Calculated properties

gas-phase SiH3N(CH3)2···BCl3 adduct formed prior to ligand exchange to SiH2ClN(CH3)2 and BHCl2, singlet by ωB97X-D3(BJ) => Si-H distance (bond that the reaction breaks) 1.47 Å, Si-H Mayer bond order (bond that the reaction breaks) 0.97, B-Cl distance (bond that the reaction breaks) 1.85 Å, B-Cl Mayer bond order (bond that the reaction breaks) 1.09, Si-Cl distance (bond that the reaction forms) 3.07 Å, Si-Cl Mayer bond order (bond that the reaction forms) 0.09